Relaxed structures from a DFT study of a vacancy of O next to a vacancy of O in Al2O3 (R-3c)

They can include metastable forms and reference structures, such as a clean host or a free molecule. Learned potentials proposed many of the starting structures, and made any amorphous part.

A periodic cell (Al76O112, charge +2), relaxed in HSE06:
188
Lattice="4.7596 10.9917 -4.3321 7.1393 -9.6178 -4.3321 -11.8989 -1.374 -4.3321" pbc="T T T"
Al 0 0.002 -11.08
Al 0.003 -2.752 -10.596
Al -2.379 1.38 -10.598
Al 2.378 1.375 -10.591
O -0.923 -4.127 -9.755
O 4.041 1.258 -9.755
O 1.656 2.862 -9.752
O -0.92 4.133 -9.764
O -3.106 5.393 -9.752
O -3.109 -5.387 -9.748
O -3.114 -2.861 -9.747
O 1.649 -2.865 -9.749
O -0.729 -1.254 -9.747
O 4.02 -1.27 -9.745
O 6.186 -0.051 -9.711
O -3.3 0.003 -9.744
O 1.455 0.003 -9.746
O -0.736 1.263 -9.739
O -3.107 2.858 -9.746
Al -2.381 -1.376 -8.962
Al -4.764 -5.501 -8.908
Al 0.006 -5.491 -8.917
Al 2.374 -1.379 -8.909
Al 7.141 -1.41 -8.88
Al 4.749 2.745 -8.901
Al -4.762 2.76 -8.914
Al 0.011 2.765 -8.928
Al -2.381 6.883 -8.907
Al -4.757 -8.244 -8.427
Al -2.381 -4.146 -8.444
Al 2.382 -4.119 -8.443
Al -4.76 -0.004 -8.418
Al 0.011 0.003 -8.429
Al 4.749 -0.017 -8.402
Al 9.522 -0.012 -8.416
Al 2.386 4.127 -8.421
Al -2.381 4.158 -8.45
Al -4.763 8.243 -8.426
O -3.839 -9.615 -7.582
O -6.42 -8.354 -7.597
O -1.645 -8.356 -7.578
O -4.032 -6.755 -7.587
O 0.747 -6.759 -7.57
O -6.212 -5.488 -7.585
O -1.452 -5.504 -7.582
O 3.287 -5.525 -7.592
O -4.021 -4.224 -7.577
O 0.739 -4.25 -7.581
O 5.478 -4.25 -7.586
O -1.61 -2.665 -7.622
O -6.406 -2.629 -7.576
O 3.104 -2.643 -7.581
O 7.865 -2.645 -7.578
O 0.921 -1.372 -7.584
O 5.68 -1.385 -7.565
O 10.442 -1.376 -7.579
O -6.403 -0.11 -7.571
O 3.104 -0.114 -7.578
O 7.867 -0.11 -7.584
O 0.718 1.49 -7.575
O 5.496 1.485 -7.59
O 10.239 1.487 -7.59
O -6.202 2.737 -7.58
O 3.305 2.745 -7.584
O 8.06 2.745 -7.586
O -1.426 2.799 -7.619
O -4.023 3.999 -7.59
O 0.74 4.018 -7.584
O 5.489 4.002 -7.582
O -6.409 5.606 -7.585
O -1.647 5.621 -7.586
O 3.111 5.613 -7.581
O -3.835 6.87 -7.584
O 0.924 6.88 -7.578
O -6.414 8.133 -7.583
O -1.653 8.148 -7.578
O -4.028 9.734 -7.584
O -3.811 -1.363 -7.534
O -1.68 -0.115 -7.542
O -4.006 1.447 -7.538
Al -2.32 1.476 -6.864
Al -4.76 5.492 -6.752
Al -7.13 -6.861 -6.749
Al -2.388 -6.876 -6.741
Al -4.769 -2.754 -6.732
Al 0.053 -2.766 -6.746
Al 4.753 -2.757 -6.736
Al 9.522 -2.756 -6.748
Al -7.143 1.374 -6.74
Al 2.382 1.373 -6.739
Al 7.138 1.368 -6.732
Al 0.003 5.501 -6.741
Al 4.757 5.5 -6.734
Al -2.408 9.602 -6.726
Al 2.298 -6.708 -6.622
Al -2.298 -1.535 -6.376
Al -4.753 -5.487 -6.262
Al -0.053 -5.478 -6.251
Al 4.77 -5.49 -6.266
Al -7.143 -1.369 -6.259
Al 2.388 -1.368 -6.256
Al -9.519 2.744 -6.257
Al -4.762 2.744 -6.256
Al 0.028 2.763 -6.272
Al -2.383 6.865 -6.257
Al 7.13 -1.383 -6.249
Al 4.76 2.746 -6.25
Al 2.38 6.874 -6.245
Al 7.137 6.878 -6.249
Al 2.32 -9.72 -6.134
O 4.006 -9.691 -5.46
O 1.68 -8.129 -5.456
O 3.811 -6.881 -5.464
O -0.99 1.324 -5.458
O -3.091 2.622 -5.451
O 6.403 -8.133 -5.427
O -0.921 -6.871 -5.414
O -3.104 -5.601 -5.416
O 1.61 -5.579 -5.376
O 6.407 -5.615 -5.422
O -5.478 -3.994 -5.411
O -0.739 -3.994 -5.417
O 4.021 -4.02 -5.42
O 6.213 -2.756 -5.413
O -8.059 -2.741 -5.416
O -3.286 -2.719 -5.405
O 1.452 -2.74 -5.415
O -10.247 -1.481 -5.42
O -5.472 -1.473 -5.406
O -0.747 -1.485 -5.427
O 4.032 -1.488 -5.41
O -7.85 0.113 -5.397
O 1.646 0.113 -5.419
O 6.42 0.11 -5.401
O -10.442 1.369 -5.418
O -5.669 1.377 -5.39
O 3.839 1.372 -5.416
O -7.86 2.635 -5.411
O 1.649 2.632 -5.414
O 6.42 2.635 -5.407
O -5.484 4.23 -5.421
O -0.726 4.217 -5.42
O 4.035 4.233 -5.414
O -3.304 5.486 -5.419
O 1.456 5.496 -5.414
O 6.217 5.498 -5.419
O -0.733 6.744 -5.411
O 4.029 6.76 -5.412
O 1.644 8.367 -5.408
O 6.409 8.364 -5.417
O 3.822 9.629 -5.418
Al 4.76 -8.24 -4.58
Al -2.382 -4.124 -4.554
Al 2.382 -4.098 -4.553
Al -9.517 0.001 -4.575
Al 0.006 -0.016 -4.578
Al 4.758 0.001 -4.57
Al -2.375 4.125 -4.589
Al 2.383 4.122 -4.572
Al 4.759 8.246 -4.577
Al -4.797 -0.017 -4.539
Al -4.765 -2.751 -4.077
Al -0.006 -2.753 -4.081
Al 4.764 -2.743 -4.09
Al -7.144 1.39 -4.087
Al -2.341 1.391 -4.128
Al 2.378 1.373 -4.091
Al 0.002 5.483 -4.091
Al 4.76 5.494 -4.089
Al 2.381 -6.868 -4.035
O 3.115 -5.382 -3.25
O 0.721 -1.261 -3.255
O -1.47 -0.003 -3.275
O 0.711 1.261 -3.269
O -1.668 2.847 -3.26
O 0.92 4.115 -3.25
O 0.923 -4.117 -3.243
O -1.655 -2.856 -3.245
O 3.11 -2.857 -3.249
O -4.048 -1.247 -3.214
O -6.148 0.05 -3.208
O 3.303 0.005 -3.248
O 3.108 2.856 -3.246
O 3.11 5.376 -3.249
Al -2.377 -1.37 -2.409
Al 2.38 -1.369 -2.408
Al 0.004 2.743 -2.406
Al 0.004 0.001 -1.926

A periodic cell (Al76O112, charge +1, net moment 1 μB), relaxed in HSE06:
188
Lattice="4.7596 10.9917 -4.3321 7.1393 -9.6178 -4.3321 -11.8989 -1.374 -4.3321" pbc="T T T"
Al 0 0.001 -11.097
Al 0.004 -2.754 -10.594
Al -2.378 1.376 -10.587
Al 2.385 1.38 -10.594
O -3.123 -2.886 -9.768
O 4.037 -1.266 -9.751
O 1.467 -0.008 -9.759
O 6.22 -0.003 -9.751
O -3.106 -5.388 -9.748
O -0.926 -4.115 -9.742
O 1.651 -2.862 -9.748
O -0.74 -1.25 -9.73
O -3.275 -0.001 -9.723
O -0.729 1.252 -9.726
O 4.032 1.261 -9.748
O -3.107 2.856 -9.742
O 1.65 2.857 -9.743
O -0.923 4.119 -9.744
O -3.109 5.381 -9.747
Al -2.415 -1.436 -8.971
Al -4.758 -5.494 -8.905
Al 0.003 -5.493 -8.906
Al 2.398 -1.387 -8.908
Al 7.139 -1.38 -8.912
Al -4.759 2.75 -8.906
Al 0.002 2.755 -8.9
Al 4.757 2.751 -8.905
Al -2.381 6.868 -8.91
Al 0.072 0.006 -8.477
Al -4.759 -8.238 -8.418
Al -2.379 -4.132 -8.428
Al 2.376 -4.125 -8.424
Al -4.761 0.004 -8.423
Al 4.76 0.002 -8.423
Al 9.518 -0.002 -8.428
Al -2.38 4.118 -8.424
Al 2.381 4.123 -8.421
Al -4.757 8.241 -8.425
O -3.84 -9.616 -7.58
O -6.409 -8.359 -7.574
O -1.657 -8.352 -7.579
O -4.03 -6.754 -7.577
O 0.729 -6.756 -7.582
O -6.215 -5.493 -7.579
O -1.457 -5.489 -7.579
O 3.305 -5.503 -7.588
O -4.024 -4.229 -7.584
O 0.724 -4.227 -7.584
O 5.485 -4.23 -7.582
O -6.409 -2.634 -7.584
O -1.655 -2.572 -7.601
O 3.104 -2.637 -7.584
O 7.865 -2.638 -7.591
O -3.83 -1.375 -7.608
O 0.916 -1.365 -7.586
O 5.68 -1.375 -7.585
O 10.441 -1.372 -7.578
O -6.411 -0.113 -7.584
O 3.107 -0.114 -7.584
O 7.87 -0.111 -7.581
O -4.026 1.474 -7.569
O 0.724 1.475 -7.576
O 5.488 1.487 -7.585
O 10.247 1.484 -7.58
O -6.212 2.742 -7.58
O -1.455 2.733 -7.576
O 3.302 2.748 -7.581
O 8.064 2.744 -7.577
O -4.024 3.998 -7.571
O 0.727 4.005 -7.579
O 5.49 4.009 -7.582
O -6.411 5.605 -7.58
O -1.65 5.605 -7.584
O 3.109 5.611 -7.583
O -3.836 6.867 -7.582
O 0.923 6.872 -7.586
O -6.414 8.13 -7.579
O -1.65 8.134 -7.587
O -4.032 9.731 -7.583
Al 9.516 -2.757 -6.751
Al -7.14 -6.867 -6.738
Al -2.382 -6.865 -6.734
Al 2.375 -6.864 -6.736
Al -4.761 -2.751 -6.747
Al -0.003 -2.736 -6.741
Al 4.755 -2.748 -6.74
Al -2.358 1.349 -6.742
Al -7.141 1.37 -6.744
Al 2.386 1.374 -6.733
Al 7.134 1.372 -6.744
Al -4.758 5.49 -6.741
Al 0.001 5.497 -6.742
Al 4.76 5.496 -6.74
Al -2.385 9.612 -6.736
Al -4.761 -5.497 -6.257
Al -0.001 -5.49 -6.257
Al -7.146 -1.374 -6.265
Al 2.382 -1.371 -6.254
Al 7.122 -1.381 -6.273
Al -2.402 -1.349 -6.255
Al -9.515 2.748 -6.258
Al -4.757 2.736 -6.257
Al 4.762 2.749 -6.257
Al 0.002 2.751 -6.251
Al -2.378 6.864 -6.264
Al 2.381 6.867 -6.26
Al 7.139 6.87 -6.258
Al 2.38 -9.619 -6.233
Al 4.763 -5.487 -6.247
O 4.032 -9.728 -5.418
O 1.655 -8.13 -5.419
O 6.409 -8.133 -5.417
O -0.923 -6.867 -5.416
O 3.838 -6.872 -5.42
O -3.11 -5.605 -5.414
O 1.651 -5.606 -5.418
O 6.413 -5.606 -5.407
O -5.486 -4.005 -5.419
O -0.736 -3.998 -5.427
O 4.027 -4.008 -5.416
O -8.061 -2.748 -5.417
O -3.305 -2.733 -5.422
O 1.452 -2.742 -5.418
O 6.214 -2.75 -5.417
O -10.248 -1.487 -5.413
O -5.483 -1.476 -5.423
O -0.734 -1.474 -5.43
O 4.032 -1.485 -5.418
O -7.866 0.114 -5.414
O 1.651 0.113 -5.414
O 6.417 0.113 -5.421
O -10.44 1.374 -5.413
O -5.676 1.365 -5.412
O -0.929 1.375 -5.39
O 3.839 1.374 -5.417
O -7.863 2.637 -5.414
O -3.105 2.573 -5.397
O 1.649 2.633 -5.414
O 6.421 2.632 -5.416
O -5.484 4.227 -5.415
O -0.736 4.229 -5.414
O 4.033 4.233 -5.415
O -3.303 5.488 -5.419
O 1.455 5.493 -5.419
O 6.218 5.496 -5.414
O -0.729 6.754 -5.421
O 4.03 6.758 -5.416
O 1.649 8.359 -5.424
O 6.409 8.357 -5.416
O 3.835 9.621 -5.421
Al 4.761 -8.242 -4.57
Al -2.38 -4.119 -4.574
Al 2.377 -4.119 -4.573
Al -9.519 -0.003 -4.575
Al 0.002 -0.005 -4.575
Al 4.762 0.001 -4.577
Al -2.381 4.132 -4.57
Al 2.381 4.121 -4.575
Al 4.758 8.242 -4.578
Al -4.83 -0.006 -4.522
Al 2.381 -6.868 -4.088
Al -4.762 -2.756 -4.098
Al 0 -2.75 -4.092
Al 4.758 -2.748 -4.091
Al -7.158 1.386 -4.09
Al 2.378 1.373 -4.089
Al -0.001 5.493 -4.093
Al 4.762 5.493 -4.093
Al -2.344 1.435 -4.027
O 0.921 -4.122 -3.253
O -1.653 -2.856 -3.256
O 3.106 -2.859 -3.251
O -4.03 -1.252 -3.272
O 0.719 -1.258 -3.25
O -1.484 0.001 -3.275
O -4.019 1.25 -3.268
O 3.112 5.382 -3.25
O 3.11 -5.385 -3.25
O -6.226 0.008 -3.239
O 3.301 -0.001 -3.249
O 0.722 1.26 -3.245
O -1.637 2.886 -3.23
O 3.107 2.859 -3.248
O 0.925 4.124 -3.249
Al -2.381 -1.376 -2.411
Al 2.378 -1.376 -2.409
Al 0.017 2.755 -2.393
Al 0.006 0.002 -1.922

A periodic cell (Al76O112), relaxed in HSE06:
188
Lattice="4.7596 10.9917 -4.3321 7.1393 -9.6178 -4.3321 -11.8989 -1.374 -4.3321" pbc="T T T"
Al 0.002 0.002 -11.063
Al -0.001 -2.75 -10.589
Al -2.382 1.372 -10.59
Al 2.377 1.372 -10.587
O -3.114 -2.868 -9.751
O -3.106 -5.386 -9.747
O -0.923 -4.121 -9.745
O 1.648 -2.86 -9.746
O -0.742 -1.259 -9.744
O 4.025 -1.262 -9.747
O -3.294 -0.002 -9.737
O 1.446 0.003 -9.747
O 6.216 -0.002 -9.749
O -0.734 1.267 -9.747
O 4.03 1.262 -9.748
O -3.109 2.858 -9.748
O 1.653 2.861 -9.747
O -0.922 4.121 -9.748
O -3.11 5.382 -9.747
Al -4.758 -5.496 -8.906
Al 0.004 -5.499 -8.907
Al -2.393 -1.396 -8.903
Al 2.366 -1.365 -8.906
Al 7.139 -1.374 -8.908
Al -4.759 2.748 -8.906
Al 0.003 2.75 -8.905
Al 4.76 2.749 -8.908
Al -2.381 6.867 -8.905
Al -4.759 -8.244 -8.422
Al -2.378 -4.118 -8.421
Al 2.375 -4.119 -8.422
Al -4.762 0.003 -8.427
Al -0.052 0.004 -8.398
Al 4.755 -0.002 -8.427
Al 9.519 0.001 -8.423
Al -2.378 4.116 -8.422
Al 2.381 4.125 -8.424
Al -4.76 8.243 -8.421
O -3.837 -9.616 -7.58
O -6.412 -8.356 -7.582
O -1.646 -8.356 -7.582
O -4.029 -6.758 -7.581
O 0.732 -6.758 -7.584
O -6.216 -5.496 -7.582
O -1.457 -5.493 -7.582
O 3.303 -5.497 -7.584
O -4.029 -4.233 -7.582
O 0.722 -4.227 -7.581
O 5.486 -4.232 -7.582
O -6.41 -2.637 -7.583
O -1.663 -2.601 -7.585
O 3.101 -2.634 -7.58
O 7.866 -2.637 -7.583
O -3.843 -1.37 -7.595
O 0.91 -1.367 -7.577
O 5.68 -1.374 -7.583
O 10.441 -1.375 -7.581
O -6.412 -0.113 -7.585
O 3.104 -0.111 -7.582
O 7.868 -0.112 -7.581
O -4.022 1.474 -7.581
O 0.726 1.489 -7.577
O 5.486 1.486 -7.585
O 10.248 1.486 -7.58
O -6.21 2.743 -7.585
O -1.45 2.743 -7.583
O 3.302 2.749 -7.582
O 8.061 2.746 -7.581
O -4.025 4.003 -7.578
O 0.73 4.013 -7.581
O 5.489 4.01 -7.583
O -6.411 5.605 -7.58
O -1.652 5.606 -7.582
O 3.109 5.61 -7.582
O -3.839 6.866 -7.58
O 0.922 6.87 -7.581
O -6.413 8.131 -7.578
O -1.653 8.13 -7.582
O -4.031 9.729 -7.581
Al -2.324 1.284 -6.802
Al -7.14 -6.87 -6.739
Al -2.376 -6.87 -6.74
Al 2.38 -6.868 -6.74
Al -4.758 -2.75 -6.739
Al 9.517 -2.751 -6.74
Al -0.025 -2.732 -6.739
Al 4.755 -2.747 -6.741
Al -7.134 1.374 -6.74
Al 2.379 1.374 -6.739
Al 7.135 1.372 -6.743
Al -4.76 5.489 -6.737
Al -0.001 5.497 -6.74
Al 4.759 5.496 -6.739
Al -2.378 9.619 -6.742
Al 2.378 -9.62 -6.266
Al -4.759 -5.497 -6.257
Al 0 -5.489 -6.26
Al 4.761 -5.493 -6.257
Al -7.139 -1.374 -6.259
Al 2.374 -1.374 -6.257
Al 7.134 -1.377 -6.262
Al -9.515 2.746 -6.257
Al -4.735 2.731 -6.259
Al 4.759 2.748 -6.26
Al -0.002 2.75 -6.258
Al -2.384 6.87 -6.257
Al 2.38 6.87 -6.258
Al 7.139 6.87 -6.258
Al -2.436 -1.284 -6.195
O 4.03 -9.73 -5.417
O 1.653 -8.131 -5.419
O 6.41 -8.132 -5.416
O -0.921 -6.867 -5.417
O 3.837 -6.869 -5.417
O -3.108 -5.606 -5.416
O 1.651 -5.606 -5.417
O 6.412 -5.607 -5.414
O -5.49 -4.013 -5.416
O -0.735 -4.003 -5.419
O 4.028 -4.009 -5.416
O -8.062 -2.749 -5.415
O -3.31 -2.743 -5.414
O 1.45 -2.744 -5.412
O 6.215 -2.749 -5.416
O -10.246 -1.486 -5.413
O -5.486 -1.49 -5.42
O -0.738 -1.474 -5.416
O 4.029 -1.486 -5.416
O -7.864 0.111 -5.415
O 1.652 0.113 -5.413
O 6.41 0.112 -5.42
O -10.44 1.374 -5.414
O -5.67 1.367 -5.42
O -0.917 1.37 -5.403
O 3.837 1.374 -5.416
O -7.861 2.633 -5.417
O -3.097 2.6 -5.413
O 1.65 2.637 -5.414
O 6.413 2.635 -5.419
O -5.482 4.227 -5.417
O -0.731 4.233 -5.416
O 4.032 4.234 -5.416
O -3.303 5.492 -5.416
O 1.456 5.496 -5.415
O 6.218 5.496 -5.415
O -0.731 6.757 -5.416
O 4.031 6.758 -5.415
O 1.652 8.355 -5.415
O 6.41 8.356 -5.414
O 3.837 9.62 -5.417
Al 4.759 -8.245 -4.574
Al -2.382 -4.117 -4.575
Al 2.377 -4.119 -4.574
Al -9.515 0.001 -4.571
Al -4.708 -0.004 -4.6
Al 0.002 -0.003 -4.57
Al 4.759 0 -4.574
Al -2.382 4.118 -4.576
Al 2.38 4.122 -4.573
Al 4.759 8.243 -4.572
Al 2.38 -6.869 -4.093
Al -4.763 -2.75 -4.093
Al -0.001 -2.748 -4.091
Al 4.759 -2.748 -4.092
Al -7.126 1.365 -4.092
Al -2.367 1.396 -4.094
Al 2.38 1.374 -4.091
Al -0.002 5.495 -4.092
Al 4.762 5.493 -4.091
O 3.108 -5.384 -3.25
O -4.026 -1.268 -3.25
O -6.207 -0.004 -3.251
O -1.466 0.002 -3.26
O -4.018 1.259 -3.254
O 0.921 -4.122 -3.25
O -1.651 -2.859 -3.25
O 3.107 -2.86 -3.249
O 0.726 -1.261 -3.246
O 3.302 -0.001 -3.249
O 0.729 1.261 -3.245
O -1.646 2.867 -3.246
O 3.11 2.86 -3.249
O 0.924 4.123 -3.249
O 3.111 5.383 -3.249
Al -2.378 -1.373 -2.407
Al 2.38 -1.374 -2.405
Al 0.004 2.75 -2.403
Al 0.003 0.002 -1.922

A periodic cell (Al76O112), relaxed in HSE06:
188
Lattice="4.7596 10.9917 -4.3321 7.1393 -9.6178 -4.3321 -11.8989 -1.374 -4.3321" pbc="T T T"
Al 0.002 0.002 -11.064
Al 0 -2.749 -10.59
Al -2.381 1.372 -10.59
Al 2.378 1.372 -10.588
O -3.114 -2.868 -9.752
O -3.106 -5.386 -9.748
O -0.923 -4.121 -9.745
O 1.648 -2.86 -9.746
O -0.742 -1.259 -9.744
O 4.026 -1.261 -9.748
O -3.293 -0.002 -9.737
O 1.447 0.004 -9.747
O 6.217 -0.002 -9.75
O -0.734 1.267 -9.748
O 4.031 1.262 -9.749
O -3.109 2.858 -9.748
O 1.653 2.861 -9.748
O -0.922 4.121 -9.748
O -3.109 5.382 -9.748
Al -4.758 -5.495 -8.906
Al 0.004 -5.499 -8.908
Al -2.393 -1.396 -8.904
Al 2.367 -1.365 -8.906
Al 7.139 -1.374 -8.908
Al -4.759 2.748 -8.906
Al 0.003 2.75 -8.905
Al 4.76 2.749 -8.909
Al -2.381 6.867 -8.906
Al -4.759 -8.244 -8.422
Al -2.378 -4.118 -8.422
Al 2.375 -4.119 -8.423
Al -4.762 0.003 -8.427
Al -0.052 0.004 -8.398
Al 4.755 -0.001 -8.427
Al 9.519 0.001 -8.424
Al -2.378 4.117 -8.423
Al 2.381 4.125 -8.425
Al -4.76 8.243 -8.422
O -3.837 -9.616 -7.581
O -6.412 -8.356 -7.583
O -1.646 -8.356 -7.583
O -4.029 -6.758 -7.581
O 0.732 -6.758 -7.584
O -6.216 -5.496 -7.583
O -1.457 -5.493 -7.582
O 3.303 -5.497 -7.585
O -4.029 -4.233 -7.582
O 0.722 -4.227 -7.581
O 5.486 -4.232 -7.582
O -6.41 -2.637 -7.584
O -1.663 -2.6 -7.585
O 3.101 -2.634 -7.581
O 7.867 -2.637 -7.584
O -3.842 -1.37 -7.595
O 0.91 -1.367 -7.578
O 5.68 -1.374 -7.584
O 10.441 -1.375 -7.581
O -6.412 -0.113 -7.585
O 3.104 -0.111 -7.583
O 7.868 -0.112 -7.582
O -4.022 1.474 -7.582
O 0.726 1.489 -7.578
O 5.487 1.486 -7.585
O 10.248 1.486 -7.581
O -6.21 2.743 -7.586
O -1.45 2.743 -7.584
O 3.302 2.749 -7.583
O 8.062 2.746 -7.581
O -4.025 4.003 -7.578
O 0.73 4.013 -7.582
O 5.489 4.01 -7.583
O -6.41 5.605 -7.581
O -1.652 5.606 -7.582
O 3.109 5.61 -7.583
O -3.839 6.866 -7.581
O 0.922 6.87 -7.582
O -6.413 8.131 -7.578
O -1.653 8.13 -7.583
O -4.031 9.729 -7.581
Al -2.323 1.284 -6.803
Al -7.139 -6.87 -6.74
Al -2.376 -6.87 -6.741
Al 2.38 -6.868 -6.741
Al -4.757 -2.75 -6.74
Al 9.518 -2.751 -6.741
Al -0.025 -2.732 -6.739
Al 4.755 -2.747 -6.741
Al -7.134 1.374 -6.741
Al 2.379 1.374 -6.739
Al 7.136 1.372 -6.743
Al -4.76 5.489 -6.738
Al -0.001 5.497 -6.74
Al 4.759 5.496 -6.74
Al -2.378 9.619 -6.742
Al 2.378 -9.62 -6.267
Al -4.759 -5.497 -6.258
Al 0 -5.489 -6.261
Al 4.761 -5.493 -6.258
Al -7.138 -1.374 -6.259
Al 2.375 -1.374 -6.258
Al 7.135 -1.376 -6.262
Al -9.514 2.747 -6.257
Al -4.735 2.732 -6.259
Al 4.759 2.748 -6.26
Al -0.002 2.75 -6.258
Al -2.383 6.87 -6.257
Al 2.38 6.87 -6.259
Al 7.14 6.87 -6.259
Al -2.436 -1.284 -6.195
O 4.03 -9.73 -5.417
O 1.654 -8.131 -5.42
O 6.411 -8.132 -5.417
O -0.921 -6.867 -5.417
O 3.838 -6.869 -5.417
O -3.108 -5.606 -5.416
O 1.651 -5.606 -5.417
O 6.412 -5.607 -5.415
O -5.489 -4.013 -5.416
O -0.734 -4.003 -5.42
O 4.028 -4.009 -5.417
O -8.062 -2.749 -5.416
O -3.31 -2.743 -5.414
O 1.45 -2.744 -5.413
O 6.215 -2.749 -5.417
O -10.246 -1.486 -5.413
O -5.486 -1.49 -5.421
O -0.738 -1.474 -5.417
O 4.029 -1.486 -5.417
O -7.864 0.111 -5.416
O 1.652 0.113 -5.413
O 6.41 0.112 -5.421
O -10.439 1.374 -5.415
O -5.669 1.367 -5.421
O -0.917 1.37 -5.403
O 3.837 1.374 -5.417
O -7.861 2.633 -5.418
O -3.096 2.6 -5.413
O 1.65 2.637 -5.414
O 6.413 2.635 -5.419
O -5.482 4.227 -5.417
O -0.731 4.233 -5.416
O 4.032 4.234 -5.416
O -3.303 5.492 -5.416
O 1.457 5.496 -5.416
O 6.218 5.496 -5.416
O -0.73 6.757 -5.417
O 4.031 6.758 -5.416
O 1.652 8.356 -5.415
O 6.41 8.356 -5.415
O 3.837 9.62 -5.417
Al 4.76 -8.245 -4.574
Al -2.382 -4.117 -4.576
Al 2.377 -4.119 -4.574
Al -9.515 0.001 -4.571
Al -4.707 -0.004 -4.6
Al 0.002 -0.003 -4.571
Al 4.759 0 -4.575
Al -2.382 4.118 -4.576
Al 2.38 4.122 -4.573
Al 4.759 8.243 -4.573
Al 2.38 -6.869 -4.093
Al -4.763 -2.75 -4.093
Al -0.001 -2.748 -4.092
Al 4.759 -2.748 -4.093
Al -7.126 1.365 -4.092
Al -2.367 1.396 -4.094
Al 2.38 1.374 -4.091
Al -0.002 5.495 -4.092
Al 4.762 5.493 -4.092
O 3.108 -5.384 -3.251
O 0.921 -4.122 -3.25
O -1.651 -2.858 -3.25
O -4.026 -1.268 -3.251
O -6.206 -0.004 -3.251
O -1.466 0.002 -3.261
O -4.017 1.259 -3.254
O 3.108 -2.86 -3.25
O 0.726 -1.261 -3.247
O 3.302 0 -3.249
O 0.729 1.261 -3.246
O -1.645 2.867 -3.246
O 3.11 2.86 -3.249
O 0.924 4.123 -3.249
O 3.111 5.383 -3.249
Al -2.378 -1.373 -2.408
Al 2.381 -1.374 -2.406
Al 0.005 2.75 -2.404
Al 0.004 0.002 -1.923
